Within r2SCAN on HSE06 geometries, a Si<sub>Y</sub>-Zr<sub>Y</sub> pair in bixbyite yttria (S = 1/2 center of charge +1 and roughly C1 symmetry, on one Y site coordinated by 6 O at 2.28 Å on average and another by 6 O at 2.28 Å on average) (remark: this charge is never the stable one) is found to have a summed spin population Σρ(O) of 0.34 electrons, a summed spin population Σρ(Si) of 0.01 electrons, a summed spin population Σρ(Y) of 0.21 electrons and a summed spin population Σρ(Zr) of 0.44 electrons. Sc<sub>Zr</sub> in monoclinic zirconium dioxide (No. 14) (+1 charge state, S = 1, near-C1 symmetry) was studied in r2SCAN on HSE06 geometries (remark: a lower, rearranged state exists), where its summed spin population Σρ(O) equals 2.09 electrons, its summed spin population Σρ(Sc) equals -0.02 electrons and its summed spin population Σρ(Zr) equals -0.07 electrons.